Simulation summary

According to r2SCAN, Pd₄Cu₄Zn [I4/mmm] has a permittivity at 633 nm (ε1) of -9.4 and a permittivity at 633 nm (ε2) of 17.
At the r2SCAN level, CaGdON [P4/mmm] shows an energy above hull of 50 meV/atom, a cohesive energy of 5.88 eV/atom and a density of 6.41 g/cm³.
At the r²SCAN+rVV10 level, Ba₂ScHfS₆ [Fm3̄m] shows an interband ε2 (0.5 eV) of 3.4, an interband ε2 (0.75 eV) of 0.75, an interband ε2 (1 eV) of 0.24, an interband ε2 (1.25 eV) of 0.08, an interband ε2 (1.5 eV) of 0.02 and an interband ε2 (2 eV) of 1.1.
According to r2SCAN, Cu₅In [C2/m] has a resistivity times mean free path along worst axis of 8.22 ×10⁻¹⁶ Ω m².